Simulation summary

We ran HSE06 on r²SCAN geometries on a Zn atom (bonded to 4 O; 3.23 Å from the defect) at interstitial H (charge -1; as H on metal; nearest metals Zn at 1.6 Å, In at 2.0 Å, Zn at 3.0 Å, Ga at 3.1 Å and Zn at 3.2 Å) in amorphous In-Ga-Zn oxide (In:Ga:Zn = 5:1:6) (remark: such values missed their lab check; a learned potential made the glass; usually not the lowest form at this charge) and found that its quadrupole coupling C_Q of ⁶⁷Zn is -23.6 MHz.
We ran CCSD(T)//ωB97X-D3(BJ) on the dissociative attachment process e + PbH₂ → H⁻ + PbH in the gas phase (remark: not checked against measurements) and found that its thermochemical threshold energy at 0 K is 1.44 eV.
We ran HSE06 ΔSCF on r²SCAN+rVV10 geometries on a C atom (in C2H6Al; bonded to 3 H and Al; one of 2 alike) of reacted AlHMe2 (split into C2H6Al (on O) and H (on Si)) on SiO₂ (amorphous, 4.1 surface OH per nm²) (coverage = 0.69/nm2) (remark: its lab check passed, but had no case like this; one small patch, and a learned potential made the glass; the surface is metastable, as it has a lower form; other products may be lower) and found that its core-level C 1s binding energy (from the vacuum level of the adsorbate-free surface, calibrated to one measured line) is 288.84 eV.
We ran PBEsol on an adsorbed Ir monomer on compressively strained Ti(0001) (1.5%, biaxial) (remark: not checked against measurements; the program warned about an electronic state) and found that its hopping diffusion barrier in the easiest direction is 0.340 eV.
When dimethylbis(methylcyclopentadienyl)hafnium adsorbed on a full inhibitor layer of acetylacetone (enol) (bound by Hacac + NH2* → C5H7O2* + NH3; 3.4 per nm²), less one molecule per cell, on amorphous Si3N4 with 4.3 NH2 and 4.3 NH per nm² (1.16 nm² cell) is calculated with r²SCAN+rVV10 (remark: not checked against measurements; one patch of a glass that a learned potential made; the slab has a lower form), the molecular adsorption energy (negative if bound) is -0.90 eV.
When a Mg dopant on a Ge site in zinc blende GeSi (F4̄3m) (ordered configuration, charge state 0, spin S = 2/2) is calculated with HSE06 (partly with r²SCAN force constants) + T-matrix and Boltzmann transport (remark: the same calculation in r2SCAN missed its lab check; leaves out scattering by the defect's spin or reorientation; the change in the bonds probably reaches beyond the atoms calculated; rough, as its electronic state depends on the k-points; the real, disordered material conducts heat much less well), the threshold defect concentration (lowering the lattice thermal conductivity at 300 K by 10%) is 2.5e+18 cm⁻³ and the threshold defect concentration (lowering the lattice thermal conductivity at 300 K by 50%) is 3.8e+19 cm⁻³.
When amorphous In-Ga-Zn oxide (In:Ga:Zn = 1:3:2) is calculated with DD-RSH-CAM (Thomas-Fermi range) (remark: a learned potential made the glass; this method's gaps are too wide, to judge by measurements; larger cells give narrower gaps), the computed gap with tail states is 4.75 eV.
We ran ωB97M-V//ωB97X-D3(BJ) on the gas-phase protolysis IrF6 + N2H4 → Ir(NH2NH)F5 + HF (remark: this method missed its lab check on activation energies; strong spin-orbit coupling is left out) and found that its activation enthalpy at 298 K (from separated reactants, quartet path) is -60.8 kJ/mol.
When a magnesium divacancy in MgO (lowest-energy configuration for each charge state) is calculated with HSE06 (remark: the pair may not be bound; the supercell may bias an open shell's anisotropy; not checked against measurements), the slope of the formation energy with tensile biaxial strain in the (001) plane (charge -3, Fermi level at the valence band top, minimum over orientations) is -160 meV/%, the slope of the formation energy with tensile biaxial strain in the (001) plane (charge -3, Fermi level at the valence band top, maximum over orientations) is -147 meV/%, the slope of the formation energy with tensile strain under uniaxial stress along [110] (charge -3, Fermi level at the valence band top, minimum over orientations) is -92 meV/% and the slope of the formation energy with tensile strain under uniaxial stress along [110] (charge -3, Fermi level at the valence band top, maximum over orientations) is -49 meV/%.
We ran RPBE on adsorbed In cluster of size n = 3 on Cu(100) (lowest-energy structure found, unreacted with the surface) (remark: the same calculation in r2SCAN+rVV10 missed its lab check) and found that its binding energy per atom against isolated adatoms (positive if bound) is -0.01 eV, its energy to detach one atom as an isolated adatom is -0.03 eV and its binding energy per atom against free atoms (positive if bound) is 2.28 eV.
We ran r²SCAN+rVV10//rev-vdW-DF2 on splitting of adsorbed CH into adsorbed carbon and adsorbed H on Al-terminated RuAl(100) (remark: the same calculation in rev-vdW-DF2 missed its lab check; the barrier may be too low, as DFT didn't follow the whole path) and found that its activation barrier from the adsorbed reactant is 1.45 eV.
We ran ωB97M(2)//PBE0-D3(BJ) on the gas-phase reaction GaCl2(NEtMe) → GaHCl2 + MeN=CHMe (remark: not checked against measurements) and found that its reaction enthalpy at 298 K is 115.2 kJ/mol.
We ran optB88-vdW//rev-vdW-DF2 on Ni(CH₂CHCH₂) adsorbed at the Ni-terminated (100) face of δ-Ni₂Si, with axes b < a < c (remark: the same calculation in rev-vdW-DF2 missed its lab check) and found that its formation energy (against Ni(s), CH4(g) and H2(g)) is 2.06 eV.
When a C atom (in C2H5Zn; bonded to 2 H, C and Zn) of the adsorbed product of the step O-H* + ZnEt2 → O-ZnEt* + C2H6 on (001)-oriented anatase TiO₂ after surface hydroxylation (4.7 × 10¹⁴ terminal OH groups/cm²) (coverage = 0.78/nm2) is calculated with r²SCAN ΔSCF on r²SCAN+rVV10 geometries (remark: its lab check passed, but had no case like this; the real surface's full reconstruction is left out; the product may have lower forms), the core-level C 1s binding energy (from the vacuum level of the adsorbate-free surface, calibrated to one measured line) is 288.89 eV.
When a pair of neutral Ne and Ti atoms in vacuum (lowest-lying state found, central collision (b = 0), energy in the centre-of-mass frame) is calculated with scalar-relativistic PBE0 (remark: not checked against measurements), the distance of closest approach (at 1000 eV) is 0.3973 Å and the distance of closest approach (at 3000 eV) is 0.2441 Å.
We ran ωB97M-V without VV10//ωB97X-D3(BJ) on gaseous AlClBr (name: bromochloroaluminium) (remark: not checked against measurements) and found that its mean static electronic polarizability is 10.2 Å³.
We ran r²SCAN+rVV10//rev-vdW-DF2 on the reaction SiCl(CH3)3* → Si(CH3)3* + Cl* on Ni(111) (remark: the same calculation in rev-vdW-DF2 missed its lab check) and found that its activation barrier from the adsorbed reactant is 0.70 eV and its energy of the transition state relative to the gas-phase reactant is 0.00 eV.
When the aqueous reaction HOOCCOOH + Sn(OH)2(CH3)(OSn(OH)2(CH3)) → Sn(OH)3(CH3) + Sn(OH)2(CH3)(OC(O)(C(O)(OH))) (non-ionized species at 1 mol·L⁻¹ in pure water, solvent not modeled explicitly) is calculated with r²SCAN-D4/SMD//B3LYP-D4 (remark: checked against only a few measurements), the Gibbs energy of reaction at 25 °C is -23.7 kJ/mol.
We ran r²SCAN+rVV10 on S substituting for Co at the coincidence interface of Si-terminated CoSi2(111) with two sheets of graphene (1.10 nm² per solute atom, 3:7 coincidence of surface unit cells, 10.9° in-plane rotation, strain in graphene of 0.1% and 0.1%) (remark: the same calculation in r2SCAN missed its lab check; an idealized interface, with no sites tried inside the graphene) and found that its Rice-Wang change in the work of separation per solute atom (negative if embrittling) (solute on the graphene fracture surface) is 4.04 eV and its change in the work of separation per area (solute on the graphene fracture surface) is 0.59 J/m².
We ran r2SCAN on an O atom (bonded to 3 In; to 3 In and 1 Zn without the defect; 2.19 Å from the defect) at an O vacancy (charge +2; the missing O was bonded to 2 In, 1 Ga and 1 Zn; nearest metals In at 2.0 Å, Zn at 2.1 Å, Ga at 2.3 Å, In at 2.8 Å and In at 2.8 Å) in amorphous InGaZnO₄ quenched at 3 K/ps (remark: such values missed their lab check; a learned potential made the glass; includes a lasting rearrangement of the glass) and found that its quadrupole coupling C_Q of ¹⁷O is 5.24 MHz and its field-gradient asymmetry η is 0.23.
When methoxo(methyl)bis(methylcyclopentadienyl)hafnium adsorbed on bare W(110) surface (supercell area of 1.13 nm²) is calculated with r²SCAN+rVV10 (remark: crowded by its periodic images; the adsorbed molecule has a nearly broken bond), the shortest distance from the molecule's Hf to the surface's W is 2.89 Å, the shortest distance from the molecule's O to the surface's W is 2.11 Å, the shortest distance from the molecule's C to the surface's W is 2.30 Å, the elongation of the molecule's most stretched Hf-C bond on adsorption is 54 % and the net Bader charge of the adsorbed molecule is -0.93 e.
We ran ωB97X-D3(BJ) on gaseous FeF(CO)3 (name: tricarbonylfluoroiron) (remark: a ground state's spin is unsure) and found that its Hirshfeld charge on the Fe atom is 0.15 e, its Hirshfeld charge on the F atom is -0.35 e, its Hirshfeld charge on each carbonyl ligand is 0.07 e, its Hirshfeld spin population on the Fe atom is 2.76, its Hirshfeld spin population on the F atom is 0.16 and its Hirshfeld spin population on each carbonyl ligand is 0.03.
We ran PBEsol on r²SCAN+rVV10 geometries on rutile TiO₂ ((111) film strained to 25% of the lattice mismatch with MoO₂, space group C2/c, ideal rutile axes with a ≤ b) (remark: this method missed its lab check) and found that its optical permittivity along a is 7.14, its optical permittivity along b is 7.14 and its optical permittivity along c is 8.73.
When the reaction MoH2Cp2(g) + Si2Cl6(g) + 3 H2(g) → MoSi2(s) + 2 CpH(g) + 6 HCl(g) is calculated with ωB97M-V with measured sublimation enthalpies and rev-vdW-DF2's formation energy of the solid (remark: this method missed its lab check), the reaction enthalpy at 298 K is 2.58 eV.